Simulation summary

Formula	System	Theory	Remark	Spin-up minus spin-down s-electron count in the atomic PAW sphere [electrons]	p-orbital spin population in the atom's PAW sphere [electrons]
amorphous-phase InGaZnO$_4$	O atom (neighbours Ga at 1.91 Å (which has 5 O), In at 2.16 Å (4 O), In at 2.20 Å (5 O); 4.4 Å from the defect) at an O vacancy holding one H (charge 0; as H on metal; the missing O was bonded to 1 In, 1 Ga and 1 Zn; nearest metals Ga at 1.8 Å, Zn at 2.1 Å, In at 2.5 Å, Zn at 2.7 Å and Zn at 3.2 Å)	r2SCAN	a learned potential made the glass; it may ionize in a larger cell; this form is never the stable one in HSE06	0.006	0.067